DFT results

At the DFT (r2SCAN) level, Li2HgSnSeTe3 (Cm) shows a wavenumber of the lowest-lying optical phonon at the Brillouin zone centre (negative if imaginary) of 31.12 cm⁻¹.

According to DFT (PBEsol), TiWGe (I4mm) has a wavenumber of the lowest-lying optical phonon at the Brillouin zone centre (negative if imaginary) of 175.5 cm⁻¹, a phonon-induced electrical resistivity parallel to the basal plane at 300 K of 50.89 micro-ohm cm, a 300 K lattice-scattering resistivity along c of 30.58 micro-ohm cm, an electron-phonon coupling constant λ of 0.376 and an electron mean free path at 300 K of 4.561 nm.